Simulation summary

* gold impurity at the CSL Σ5 (210)[001] symmetric tilt boundary in fcc copper, on a Cu site at a distance of 2.6 Å from the grain boundary plane, 1 solute atom per 0.86 nm² of boundary: r²SCAN (remark: this method missed its lab check) ΔE_seg (bulk Cu substitutional reference, negative = exothermic segregation) -0.06 eV